DFT results

[DFT-r2SCAN] amorphous multicomponent oxide with In, Ga and Zn cations in a mole ratio of 2:1:3, O atom (bonded to 1 In and 3 Zn; 3.05 Å from the defect) at interstitial H (charge +1; as a hydroxyl; nearest metals In at 2.4 Å, Zn at 2.4 Å, Zn at 2.5 Å, Zn at 2.6 Å and Zn at 2.7 Å) (remark: not checked against measurements; a learned potential made the glass; without the cell's charged background, about 0.2 eV higher per unit of positive charge; with the core hole its sign may differ): initial-state O 1s binding energy relative to the average for oxygen in the defect-free film = -0.60 eV, initial-state ΔBE(O 1s) vs. the same atom without the defect = 0.06 eV